DFT results

When a freestanding sheet of monoclinic Hf₂S₃Se (space group Pm, #6) (2 layers) is calculated with optB88-vdW (remark: doubtful), the E_vac − E_CBM is 5.27 eV.
When the (101) facet of tetragonal Ti₃Ru₂Pt (space group P4/mmm, #123) (5.9 Å film) is calculated with DFT-LDA, the N(E) within ~0.2 eV of EF is 0.937 states/eV per atom.
When the (100) facet of tetragonal MgPdGa (space group I4mm, #107) (8.1 Å film) is calculated with r2SCAN meta-GGA, the work function is 3.83 eV.
When V_Ge (q = 0) (site 1 of 2) in orthorhombic Si₄CGe₃ (space group Pmm2, #25) (32-atom cell, from the pure elements) is calculated with r2SCAN meta-GGA, the formation energy E_f is 2.33 eV.